Relaxed structures from a DFT study of Bi on As's site at the Ga core of the perfect 60° dislocation in GaAs (F-43m)

They can include metastable forms and reference structures, such as a clean host or a free molecule. Learned potentials proposed many of the starting structures, and made any amorphous part.

The defect in the dipole's cell (As287BiGa288, charge +2), relaxed in r2SCAN:
576
Lattice="18.9511 -19.7375 -0.8986 22.6495 19.7375 0.508 0 0 16.0337" pbc="T T T"
Ga 25.234 -2.795 -0.136
As 22.972 -3.705 -0.019
Ga 18.33 -2.873 -0.012
Ga 23.189 -6.174 0.133
As 16.09 -3.748 0.078
As 20.644 -16.86 0.21
Ga 23.024 -16.026 0.205
As 23.19 -13.561 0.236
Ga 25.556 -12.771 0.249
As 25.611 -10.283 0.23
Ga 20.93 -9.453 0.22
As 20.876 -6.989 0.159
As 27.981 -6.968 0.185
Ga 16.271 -6.189 0.219
As 30.405 -3.426 0.16
Ga 16.122 -16.035 0.266
As 16.277 -13.58 0.328
Ga 18.581 -12.741 0.265
As 18.625 -10.283 0.266
Ga 27.97 -9.474 0.253
Ga 30.316 -5.994 0.276
Ga 14.075 -9.476 0.385
As 14.014 -7.054 0.387
Ga 11.643 -3.01 0.407
As 11.135 -0.638 0.38
As 11.79 -10.282 0.514
Ga 32.916 -2.741 0.476
Ga 9.477 -6.365 0.62
As 7.164 -7.046 0.727
As 9.47 -3.983 0.748
As 40.429 -0.433 0.664
As 33.511 -0.316 0.738
Ga 35.916 0.446 0.694
As 36.462 2.87 0.838
Ga 5.173 -2.851 0.878
Ga 1.197 0.442 1.047
Ga 32.155 3.986 1.009
Ga 34.453 7.052 0.962
As 5.708 -0.437 1.073
Ga 8.13 0.336 1.066
As 8.821 2.745 1.137
As 29.914 3.148 1.146
As 32.139 6.371 1.065
As 11.317 5.997 1.25
Ga 27.564 7.08 1.244
Ga 29.817 10.284 1.165
Ga 11.357 3.45 1.265
Ga 13.651 6.922 1.327
As 13.66 9.443 1.275
As 27.524 9.5 1.26
Ga 16.004 10.272 1.35
Ga 25.334 13.593 1.34
Ga 25.45 3.747 1.419
As 18.404 6.155 1.409
As 25.314 6.192 1.357
Ga 20.709 6.988 1.406
As 20.669 9.449 1.377
Ga 22.974 10.284 1.352
As 23.031 12.742 1.381
As 16.07 12.761 1.355
Ga 18.429 13.559 1.396
As 25.509 16.045 1.423
As 14.443 -0.535 1.543
As 16.251 2.838 1.463
As 23.209 2.87 1.512
Ga 18.553 3.69 1.494
As 18.631 16.024 1.459
Ga 21.001 16.866 1.465
As 21.355 -0.432 1.749
Ga 16.674 0.392 1.666
Ga 23.611 0.431 1.738
As 28.307 -0.334 1.783
As 19.512 -3.71 2.016
Bi 26.624 -3.657 2.046
Ga 21.792 -2.87 1.979
Ga 14.926 -2.919 2.062
Ga 29.15 -2.713 2.139
Ga 30.277 0.955 2.08
Ga 19.532 -16.027 2.221
Ga 22.034 -12.749 2.24
As 22.079 -10.288 2.228
Ga 24.407 -9.488 2.224
As 17.423 -7.008 2.224
As 24.37 -7.022 2.16
Ga 26.736 -6.33 2.199
Ga 19.703 -6.167 2.154
As 17.197 -16.884 2.26
As 19.705 -13.57 2.264
Ga 15.185 -12.726 2.346
As 29.123 -10.329 2.295
Ga 17.488 -9.457 2.275
As 31.488 -6.891 2.308
As 15.203 -10.291 2.376
Ga 12.873 -6.261 2.408
As 12.742 -3.849 2.393
Ga 10.642 -9.518 2.54
Ga 33.865 -6.119 2.455
As 34.028 -3.634 2.507
As 10.615 -7.12 2.598
Ga 36.458 -2.862 2.568
As 36.974 -0.43 2.688
Ga 39.351 0.419 2.676
Ga 6.076 -6.203 2.754
Ga 8.462 -3.086 2.791
Ga 32.578 0.732 2.786
As 6.162 -3.773 2.859
Ga 35.468 3.794 2.861
As 35.544 6.216 2.947
As 2.271 -0.411 3.047
As 33.18 3.089 2.982
As 9.046 -0.721 3.093
Ga 4.647 0.44 3.075
As 5.204 2.865 3.107
Ga 7.652 3.621 3.136
Ga 31 7.12 3.092
As 30.967 9.521 3.149
Ga 28.762 3.915 3.171
As 7.761 6.11 3.161
As 28.718 6.321 3.233
Ga 10.143 6.883 3.234
As 12.667 2.707 3.308
As 24.113 9.46 3.349
Ga 12.49 10.313 3.26
Ga 26.395 10.309 3.28
As 26.428 12.745 3.329
Ga 13.146 0.242 3.426
As 26.601 2.914 3.428
Ga 14.986 3.64 3.424
As 14.878 6.124 3.355
As 21.88 6.168 3.416
Ga 17.205 6.968 3.399
Ga 24.162 7.01 3.365
As 17.181 9.446 3.363
Ga 19.509 10.267 3.381
As 19.575 12.733 3.399
Ga 21.903 13.568 3.394
Ga 24.436 16.893 3.44
As 19.763 2.862 3.525
Ga 22.037 3.713 3.499
As 22.104 16.027 3.462
As 17.894 -0.439 3.718
Ga 20.157 0.416 3.717
Ga 27.05 0.494 3.73
As 24.804 -0.387 3.807
As 22.972 -3.705 4.038
Ga 18.33 -2.873 3.997
As 16.09 -3.749 4.085
As 20.644 -16.86 4.219
Ga 23.024 -16.026 4.214
As 23.189 -13.561 4.245
As 25.61 -10.284 4.24
Ga 20.929 -9.454 4.23
As 20.876 -6.989 4.168
As 27.983 -6.969 4.247
Ga 16.27 -6.19 4.227
Ga 23.188 -6.174 4.15
As 30.401 -3.43 4.235
Ga 25.24 -2.807 4.155
Ga 16.123 -16.035 4.276
As 16.277 -13.58 4.338
Ga 25.556 -12.772 4.261
Ga 18.581 -12.741 4.274
As 18.624 -10.284 4.276
Ga 27.969 -9.476 4.298
Ga 30.319 -6.002 4.283
Ga 14.072 -9.479 4.393
As 14.012 -7.056 4.395
Ga 11.642 -3.01 4.415
As 11.135 -0.638 4.388
As 11.787 -10.287 4.522
Ga 32.91 -2.74 4.521
Ga 9.477 -6.365 4.628
As 7.164 -7.046 4.735
As 40.428 -0.433 4.674
As 33.512 -0.313 4.748
Ga 35.917 0.446 4.702
As 9.47 -3.983 4.756
As 36.462 2.87 4.848
Ga 5.173 -2.851 4.886
Ga 32.143 3.971 5.015
Ga 34.447 7.045 4.97
As 5.707 -0.436 5.081
Ga 8.13 0.336 5.074
Ga 1.196 0.443 5.056
As 8.821 2.745 5.146
As 32.133 6.359 5.073
As 29.906 3.11 5.153
Ga 29.817 10.284 5.174
Ga 11.356 3.45 5.274
As 11.317 5.998 5.26
Ga 13.651 6.922 5.336
Ga 27.563 7.081 5.254
As 13.661 9.443 5.285
As 27.523 9.501 5.269
Ga 25.334 13.593 5.349
Ga 25.449 3.746 5.425
As 18.404 6.156 5.418
As 25.314 6.192 5.365
Ga 20.708 6.988 5.415
As 20.669 9.449 5.386
Ga 16.004 10.272 5.358
Ga 22.974 10.284 5.36
As 23.031 12.742 5.39
As 16.07 12.761 5.364
Ga 18.428 13.56 5.405
As 25.509 16.045 5.431
As 16.25 2.838 5.472
As 23.201 2.887 5.527
Ga 18.553 3.691 5.503
As 18.63 16.025 5.468
Ga 21.001 16.866 5.474
As 14.442 -0.536 5.551
Ga 16.673 0.392 5.675
As 21.357 -0.431 5.763
As 28.274 -0.356 5.787
Ga 23.606 0.457 5.76
As 19.491 -3.713 6.033
Ga 21.764 -2.878 6.004
As 26.603 -3.654 6.109
Ga 14.926 -2.919 6.07
Ga 28.956 -2.764 6.135
Ga 30.273 0.902 6.074
Ga 19.536 -16.022 6.229
Ga 22.042 -12.734 6.248
As 22.095 -10.267 6.237
Ga 24.428 -9.457 6.231
As 17.42 -7.011 6.233
As 24.39 -6.979 6.17
Ga 19.7 -6.169 6.163
Ga 26.717 -6.142 6.199
As 17.2 -16.882 6.269
As 19.711 -13.563 6.272
As 29.13 -10.341 6.316
Ga 17.485 -9.459 6.284
As 31.486 -6.891 6.323
Ga 15.182 -12.729 6.354
As 15.201 -10.294 6.384
Ga 12.872 -6.262 6.416
As 12.742 -3.85 6.401
Ga 10.641 -9.52 6.548
Ga 33.863 -6.124 6.466
As 34.039 -3.639 6.526
As 10.615 -7.121 6.606
Ga 36.465 -2.862 6.582
As 36.974 -0.428 6.697
Ga 39.352 0.421 6.686
Ga 6.077 -6.203 6.762
Ga 8.462 -3.086 6.799
Ga 32.576 0.73 6.793
As 6.162 -3.774 6.867
Ga 35.463 3.791 6.869
As 33.172 3.086 6.991
As 35.541 6.213 6.955
As 9.045 -0.721 7.101
As 2.271 -0.411 7.056
Ga 4.647 0.439 7.084
As 5.204 2.864 7.116
Ga 7.652 3.62 7.145
Ga 30.999 7.117 7.099
Ga 28.765 3.903 7.176
As 7.762 6.109 7.171
As 28.719 6.311 7.239
Ga 10.145 6.875 7.249
As 30.966 9.518 7.156
As 12.667 2.707 7.317
Ga 12.494 10.313 7.27
Ga 26.395 10.31 7.288
As 26.429 12.745 7.338
Ga 13.145 0.242 7.434
As 26.599 2.914 7.436
Ga 14.986 3.64 7.432
As 14.878 6.124 7.364
As 21.878 6.173 7.427
Ga 17.205 6.969 7.408
Ga 24.161 7.01 7.373
As 17.181 9.446 7.371
As 24.114 9.46 7.357
Ga 19.508 10.268 7.389
As 19.576 12.734 7.407
Ga 21.904 13.568 7.402
Ga 24.436 16.893 7.449
As 19.761 2.863 7.534
Ga 22.033 3.72 7.514
As 22.104 16.027 7.47
As 17.891 -0.438 7.728
Ga 20.154 0.417 7.724
Ga 27.042 0.496 7.739
As 24.818 -0.429 7.791
As 23.009 -3.703 8.025
Ga 18.32 -2.872 8.012
As 16.082 -3.75 8.098
Ga 25.322 -2.869 8.053
As 20.645 -16.858 8.228
Ga 23.025 -16.023 8.222
As 25.61 -10.275 8.247
Ga 20.932 -9.451 8.238
As 20.875 -6.988 8.176
As 27.963 -6.925 8.225
Ga 16.268 -6.191 8.235
Ga 23.183 -6.168 8.157
As 30.343 -3.436 8.208
Ga 16.121 -16.035 8.283
As 16.278 -13.58 8.346
As 23.191 -13.557 8.253
Ga 25.557 -12.766 8.268
Ga 18.582 -12.74 8.282
As 18.626 -10.282 8.284
Ga 27.959 -9.445 8.289
Ga 30.305 -5.994 8.292
Ga 14.071 -9.48 8.402
As 14.011 -7.057 8.404
Ga 11.641 -3.011 8.422
As 11.134 -0.639 8.396
As 11.786 -10.288 8.531
Ga 32.884 -2.74 8.512
Ga 9.477 -6.366 8.636
As 7.163 -7.048 8.743
As 40.429 -0.433 8.682
Ga 35.913 0.445 8.711
As 9.468 -3.984 8.764
As 33.504 -0.317 8.756
Ga 5.175 -2.851 8.895
As 36.46 2.869 8.856
Ga 32.141 3.97 9.025
Ga 34.446 7.044 8.979
As 5.708 -0.437 9.09
Ga 8.13 0.336 9.084
Ga 1.197 0.444 9.064
As 32.132 6.358 9.081
As 8.822 2.744 9.155
As 29.904 3.11 9.165
Ga 29.816 10.283 9.182
Ga 11.357 3.448 9.284
As 11.319 5.994 9.272
Ga 13.652 6.922 9.345
Ga 27.564 7.076 9.26
As 13.662 9.443 9.295
As 27.524 9.497 9.276
Ga 25.448 3.745 9.433
As 18.403 6.156 9.426
As 25.314 6.19 9.373
Ga 20.707 6.993 9.424
As 20.669 9.452 9.394
Ga 16.005 10.271 9.368
Ga 22.974 10.284 9.368
As 23.032 12.742 9.398
As 16.07 12.759 9.375
Ga 18.429 13.559 9.415
Ga 25.334 13.593 9.357
As 25.51 16.045 9.439
As 16.248 2.839 9.48
As 23.208 2.866 9.525
Ga 18.551 3.691 9.511
As 18.633 16.023 9.48
Ga 21.003 16.866 9.484
As 14.44 -0.536 9.559
Ga 16.67 0.394 9.683
As 21.359 -0.434 9.766
As 28.274 -0.358 9.793
Ga 23.619 0.425 9.75
As 19.509 -3.711 10.032
Ga 21.79 -2.877 9.997
As 26.608 -3.659 10.076
Ga 14.919 -2.92 10.079
Ga 28.954 -2.772 10.139
Ga 30.27 0.902 10.086
Ga 19.536 -16.021 10.237
As 22.096 -10.266 10.245
Ga 24.428 -9.453 10.241
As 17.42 -7.01 10.241
As 24.391 -6.975 10.176
Ga 19.7 -6.167 10.171
Ga 26.722 -6.141 10.204
As 17.2 -16.881 10.276
As 19.712 -13.562 10.28
Ga 22.043 -12.732 10.257
As 29.123 -10.322 10.311
Ga 17.487 -9.458 10.292
As 31.481 -6.888 10.326
Ga 15.183 -12.728 10.362
As 15.202 -10.293 10.392
Ga 12.872 -6.262 10.424
As 12.737 -3.851 10.41
Ga 33.858 -6.123 10.472
As 34.022 -3.637 10.523
Ga 10.641 -9.519 10.557
As 10.614 -7.121 10.615
Ga 36.457 -2.861 10.586
As 36.972 -0.429 10.705
Ga 39.351 0.422 10.694
Ga 6.077 -6.204 10.77
Ga 8.463 -3.087 10.808
Ga 32.573 0.729 10.804
As 6.162 -3.774 10.876
Ga 35.462 3.791 10.878
As 33.172 3.086 11
As 35.541 6.213 10.963
As 9.046 -0.722 11.11
As 2.272 -0.411 11.064
Ga 4.648 0.44 11.092
As 5.205 2.866 11.124
Ga 30.998 7.118 11.108
Ga 7.653 3.622 11.153
Ga 28.765 3.906 11.186
As 7.761 6.112 11.178
As 28.719 6.313 11.248
As 30.965 9.518 11.165
As 12.669 2.704 11.326
Ga 10.142 6.887 11.251
Ga 12.491 10.318 11.277
Ga 26.395 10.309 11.295
As 26.429 12.745 11.346
Ga 13.146 0.241 11.444
As 26.599 2.916 11.444
Ga 14.986 3.639 11.441
As 14.88 6.124 11.373
As 21.879 6.169 11.43
Ga 17.206 6.968 11.417
Ga 24.162 7.009 11.38
As 17.183 9.444 11.38
As 24.114 9.459 11.366
Ga 19.51 10.267 11.399
As 19.577 12.733 11.416
Ga 21.905 13.567 11.41
As 19.762 2.862 11.539
Ga 22.036 3.715 11.508
As 22.109 16.026 11.478
Ga 24.44 16.894 11.456
As 17.891 -0.438 11.732
Ga 20.155 0.416 11.727
Ga 27.042 0.499 11.742
As 24.818 -0.428 11.794
As 23.008 -3.702 12.029
Ga 18.32 -2.873 12.007
Ga 25.321 -2.869 12.013
As 16.083 -3.75 12.1
As 20.645 -16.858 12.235
Ga 23.025 -16.023 12.23
Ga 20.932 -9.451 12.246
As 20.875 -6.988 12.184
As 27.963 -6.923 12.234
Ga 16.269 -6.19 12.243
Ga 23.183 -6.168 12.161
As 30.343 -3.436 12.215
Ga 16.122 -16.035 12.291
As 23.191 -13.557 12.261
Ga 25.557 -12.766 12.276
Ga 18.582 -12.739 12.29
As 18.627 -10.282 12.292
As 25.61 -10.275 12.255
Ga 27.959 -9.445 12.296
Ga 30.305 -5.994 12.299
As 16.278 -13.58 12.354
Ga 14.071 -9.479 12.41
As 14.011 -7.056 12.412
Ga 11.641 -3.011 12.434
As 11.134 -0.639 12.405
As 11.787 -10.287 12.539
Ga 32.887 -2.739 12.52
Ga 9.477 -6.365 12.645
As 40.429 -0.433 12.69
Ga 35.914 0.445 12.72
As 7.164 -7.046 12.752
As 9.469 -3.984 12.774
As 33.505 -0.316 12.766
Ga 5.174 -2.852 12.903
As 36.461 2.869 12.864
Ga 32.142 3.973 13.033
Ga 34.447 7.046 12.987
As 5.708 -0.437 13.098
Ga 8.13 0.336 13.091
Ga 1.197 0.444 13.072
As 32.133 6.36 13.09
As 8.822 2.744 13.162
As 29.905 3.114 13.174
Ga 29.817 10.285 13.19
Ga 11.357 3.447 13.289
As 11.319 5.994 13.272
Ga 27.564 7.082 13.267
As 13.662 9.444 13.3
As 27.523 9.501 13.284
Ga 25.451 3.747 13.443
As 18.405 6.155 13.435
As 25.315 6.192 13.382
Ga 13.652 6.922 13.352
Ga 20.71 6.986 13.431
As 20.67 9.448 13.403
Ga 16.005 10.271 13.374
Ga 22.975 10.283 13.377
As 23.032 12.741 13.406
As 16.071 12.759 13.378
Ga 18.429 13.559 13.421
Ga 25.335 13.592 13.365
As 25.51 16.044 13.448
As 16.251 2.838 13.488
As 23.205 2.882 13.527
Ga 18.554 3.69 13.518
As 18.637 16.023 13.48
Ga 21.005 16.866 13.488
As 14.442 -0.536 13.568
Ga 16.673 0.392 13.691
Ga 23.608 0.452 13.74
As 21.357 -0.431 13.769
As 28.274 -0.351 13.799
As 19.492 -3.713 14.031
As 26.6 -3.654 14.041
Ga 21.765 -2.878 13.99
Ga 14.927 -2.919 14.088
Ga 28.952 -2.761 14.139
Ga 30.273 0.905 14.093
Ga 19.536 -16.022 14.246
As 17.42 -7.01 14.249
As 24.39 -6.979 14.181
Ga 19.7 -6.168 14.178
Ga 26.716 -6.141 14.211
As 17.2 -16.882 14.284
As 19.711 -13.563 14.289
Ga 22.042 -12.734 14.266
As 22.096 -10.267 14.253
As 29.131 -10.342 14.306
Ga 17.486 -9.458 14.299
Ga 24.429 -9.458 14.25
As 31.485 -6.888 14.332
Ga 15.184 -12.728 14.37
As 15.201 -10.293 14.4
Ga 12.873 -6.261 14.433
As 12.743 -3.849 14.419
Ga 33.864 -6.124 14.477
As 34.046 -3.64 14.519
Ga 10.643 -9.517 14.565
As 10.615 -7.12 14.624
Ga 36.47 -2.862 14.588
As 36.975 -0.428 14.713
Ga 39.353 0.422 14.701
Ga 6.077 -6.203 14.779
Ga 8.462 -3.086 14.817
Ga 32.575 0.731 14.814
As 6.162 -3.773 14.885
Ga 35.464 3.792 14.886
As 33.174 3.089 15.008
As 35.542 6.214 14.971
As 9.046 -0.721 15.118
As 2.271 -0.412 15.071
Ga 4.647 0.439 15.099
As 5.204 2.864 15.131
Ga 31.001 7.121 15.116
Ga 7.652 3.62 15.16
Ga 28.766 3.917 15.191
As 7.762 6.109 15.185
As 30.967 9.522 15.173
As 12.668 2.707 15.333
As 28.719 6.322 15.255
Ga 10.145 6.875 15.253
Ga 12.493 10.315 15.283
Ga 26.395 10.309 15.304
Ga 14.987 3.64 15.449
As 14.879 6.124 15.38
As 21.881 6.166 15.441
Ga 17.206 6.968 15.425
Ga 24.162 7.01 15.389
As 17.181 9.446 15.388
As 24.114 9.459 15.375
Ga 19.509 10.267 15.406
As 19.576 12.733 15.424
As 26.429 12.745 15.355
Ga 21.904 13.567 15.418
Ga 13.146 0.242 15.452
As 19.764 2.863 15.549
As 26.604 2.921 15.455
Ga 22.039 3.71 15.524
As 22.105 16.026 15.486
Ga 24.437 16.893 15.465
As 17.894 -0.439 15.742
Ga 20.157 0.416 15.734
As 24.805 -0.371 15.778
Ga 27.057 0.503 15.758
